formula  space group  method  remark  formation enthalpy [eV per atom]  experimental value
Pt1 Sn2 Ti6  #189  optB86b-vdW  -  -0.5  -
BaNiBr6  R-3m  r2SCAN meta-GGA  -  -1.2  -
Hg6S2Te3Se  P1  SevenNet-l3i5+D3(BJ) (machine-learned potential)  -  -0.1  -
Ga2 Ge1 Te1  #122  PBEsol+D3  -  -0.2  -
C1 S1 Sc1 Y1  #186  r2SCAN meta-GGA  -  -1.6  -
Co4Rh  I4/m  HSE06 hybrid DFT  -  -0.2  -
Cd1 Mg4 O6 Zn1  #12  r2SCAN meta-GGA  -  -2.4  -
P4 Re1 Ta2 W1  #187  r2SCAN meta-GGA  -  -0.6  -
Si1 Ti2  #194  DFT (PBEsol)  -  -0.7  -
Au1 Rh1 Sc2  #123  r2SCAN meta-GGA  -  -1.0  -
Ga1 O1  #139  DFT (PBEsol)  -  -1.6  -
Li1 Sn1  #10  PBEsol+D3(BJ)  -  -0.5  Li1 Sn1 (ζ): formation enthalpy = -70.2 kJ/mol
As2 V1 Zr1  #186  r2SCAN+D3(BJ)  not the ground state  -1.0  -
Ge5Si3  Amm2  DFT (PBEsol)  -  0.0  -
Ga3 Mo1 Sc2  #166  HSE06 hybrid DFT  -  -0.5  -
Cd3 Mg1 S2 Se1 Te1  #8  DFT (PBEsol)  -  -0.7  -
Sb3 Sc1 Se2 Te4  #6  optB88-vdW  doubtful: it includes the strain energy of another functional's geometry  -0.5  -
Mg1 Zn8  #139  PET-OMat-S (machine-learned potential)  -  0.0  -
Au9 Ni2 Pt1  #12  HSE06 hybrid DFT  doubtful  0.0  -
Ga1 Li2 Sc1 Se4  #82  vdW-DF3-opt1  -  -1.2  -
Cd3 Mg1 S3 Se1  #38  MACE-MPA-0 (machine-learned potential)  -  -0.8  -
C1 N3 V3 Zr1  #38  HSE06 hybrid DFT  doubtful: it includes the strain energy of another functional's geometry  -1.0  -
SrAgO2  P4/mmm  r2SCAN+D4  -  -1.7  -
Al1 Ga1 Pd2  #63  HSE06 hybrid DFT  -  -0.9  -
SrPb2Te3  P-3m1  DFT-LDA  -  -0.8  -
Ag2 In2 Mg1 Sr1  #164  r2SCAN+SOC  -  -0.3  -
B3 N2 Sb1  #156  HSE06 hybrid DFT  doubtful: it includes the strain energy of another functional's geometry  0.1  -
Ni1 Y2 Zn1  #123  rMS-RPBEl  -  -0.4  -
Ba4N2HCl  R-3m  DFT (PBEsol)  -  -1.0  -
As1 Au1 Pb1  #156  SevenNet-l3i5 (machine-learned potential)  -  -0.1  -
Ag1 Al4 Cu3  #65  r2SCAN meta-GGA  -  -0.1  -
Ga2 Mg1 Se4  #111  PBEsol+D3(BJ)-ATM  -  -0.7  -